PtCoF6 (R-3, #148), (10-10) surface plane, 5.8 Å film
functional: r2SCAN+rVV10
remark: doubtful: it includes the strain energy of another functional's geometry
surface energy per unit area: 0.74 J/m2

HgPb2O2Cl2 (C2/m, #12), (110) surface plane, 3.7 Å film
functional: SCAN+rVV10
CBM depth below vacuum: 2.58 eV

Ga2AuPt (P-3m1, #164)
functional: HISS
electronic density of states near the Fermi level (within about 0.4 eV): 0.289 states/eV per atom

Ga2Mo2C (P6_3/mmc, #194), Al_{Ga} center, 1 in 16
functional: r2SCAN+D3(BJ)-ATM
substitution energy: 0.03 eV

Co4Hf3Si4 (Immm, #71), V_{Co}[0] center, 33-atom cell
functional: optPBE-vdW
electronic density of states near the Fermi level (within about 0.4 eV): 0.637 states/eV per atom

ordered Na0.25Li0.75AuBr2 (R-3m, #166)
functional: HSE06
directional harmonic mean hole mass ⟨1/mh*⟩⁻¹: 1.361 m_0

Cs4H2FBr (Pmmm, #47)
functional: PET-MAD-S 1.6 (machine-learned potential)
remark: doubtful: the cell and its end members may not have kept one structure
E_mix (ref. Cs4H3Br and Cs4F3Br, both Pmmm): -11.46 meV atom⁻¹

NbW2TiSe8 (P-6m2, #187), Sb_{W} center, 1 in 8
functional: r2SCAN+rVV10
unit cell dimension a: 3.430 angstrom
lattice constant c: 25.81 angstrom
mean distance between the dopant and its 6 nearest neighbours: 2.684 angstrom
atomic volume change ΔΩ/Ω0: 2.314 %

Nb4NiInC2 (P-6m2), (11-20) surface, 4.7 Å film
functional: r2SCAN
surface energy per unit area: 2.37 J/m2

InCa4Sb (P4/mmm, #123), (101) surface plane, 8.6 Å film
functional: HSE06
remark: doubtful: this k-mesh is coarse for a metal
CBM depth below vacuum: 2.13 eV

AlV3Zr2 (R-3m, #166), neutral antisite vanadium on the Al sublattice, 24-atom cell
functional: r2SCAN
average nearest-neighbor outward relaxation at the defect site: -0.036 angstrom
largest displacement of a host atom: 0.107 angstrom

Mg3ZnO4 (P4/nmm), (100) surface, 7.5 Å film
functional: rVV10
remark: doubtful: it includes the strain energy of another functional's geometry
surface energy per unit area: 2.22 J/m2

Ti3FeIr2 (P4/mmm), Mg substituting for Ti (13-fold site), 16.7% Mg
functional: r2SCAN
electronic density of states near the Fermi level (within about 0.4 eV): 0.608 states/eV per atom

Hf6C5 (R-3m, #166), Nb_{Hf} center (site 2 of 3), 1 in 18
functional: PBEsol
electronic density of states near the Fermi level (within about 0.4 eV): 0.382 states/eV per atom

MnPbMg2O6 (R3, #146)
functional: PBEsol+SOC
net magnetic moment μ: 0.30 μ_B/atom

ReMo2WSe8 (Pm, #6), two-dimensional crystal, 1 layer
functional: r2SCAN+D3(BJ)-ATM
formation energy from the elements: -0.50 eV per atom